Computed values

Zn5S3Te2 (space group C2) (+1.5% uniaxial strain along [010]) was studied in HSE06 hybrid DFT, where its longest distance from Zn to its first shell of neighbours equals 2.641 Å and its mean transverse strain equals -0.530 %.
HgZnTe2 (space group P-4m2) was studied in DFT (PBEsol), where its lowest optical phonon at the zone centre (negative if imaginary) equals 34.42 cm⁻¹, its mean lattice thermal conductivity at 300 K equals 2.388 W/(m K), its lattice thermal conductivity across the c axis at 300 K equals 2.638 W/(m K), its lattice thermal conductivity along the c axis at 300 K equals 1.890 W/(m K) and its mean lattice thermal conductivity at 300 K with a single isotope of each element equals 2.410 W/(m K).
Within r2SCAN meta-GGA, cubic PRhRu (space group F-43m) is found to have a density of states within about 0.2 eV of the Fermi level of 0.928 states/eV per atom, a mean Fermi velocity of 4.855 10⁵ m/s, a shear modulus (Hill average) of 71.22 GPa, a Young's modulus (Hill average) of 195.3 GPa, an elastic constant C11 of 492.8 GPa and an elastic constant C12 of 133.2 GPa.
Within DFT-LDA, tetragonal CuFeNi2 (space group P4/mmm) is found to have a calculated band gap of 0.00 eV.
trigonal S2Se4Sn3 (space group P3m1) (-1% axial strain in the [0001] direction) was studied in r²SCAN+D3(BJ), where its energy relative to the unstrained cell equals 0.219 meV/atom and its uniaxial stress, positive in tension equals -0.279 GPa.
Within HSE12, tetragonal CoCu2NiRu2Ti6 (space group I4mm) is found to have a volume of 13.9 Å³/atom.
Within PET-OMat-S (machine-learned potential), AgInSeS (space group I212121) is found to have a highest zone-centre vibration of the computed cell of 284.6 cm⁻¹ and an energy of mixing from AgInSe2 and AgInS2 in the I-42d structure of 3.018 meV/atom.
Within MACE-MPA-0+D3(BJ) (machine-learned potential), tetragonal BaHf3O9Sr2 (space group P4/mmm) is found to have a volume of 14.2 Å³/atom.
BaTa2O6 (space group P-31m) was studied in HSE06+BSE, where its binding energy of the lowest direct exciton equals 1.143 eV, its energy of the lowest bright exciton equals 4.889 eV and its refractive index at 589 nm with excitons equals 2.089.
tetragonal AlN2Zr (space group I4_1/amd) was studied in HSE06 hybrid DFT, where its calculated band gap equals 0.00 eV.
tetragonal I4Rb2Se (space group I4/mmm) was studied in SevenNet-0 (machine-learned potential), where its volume equals 49.3 Å³/atom.
Within DFT-LDA, davemaoite (monocalcium silicate) (space group Pm-3m) (uniaxial ε_[001] = +2%, ε_⊥ = 0) is found to have a lowest optical phonon at the zone centre (negative if imaginary) of 201.3 cm⁻¹, a mean electronic relative permittivity of 3.832, a long-wavelength refractive index (mean over directions) of 1.958 and a birefringence (extraordinary less ordinary index) of 0.008. As measured, unstrained CaSiO3 (amorphous) has a refractive index of 1.628 (at 589 nm). As measured, unstrained CaSiO3 (wollastonite, P-1) has a size of the birefringence of 0.014 (at 589 nm, gamma minus alpha).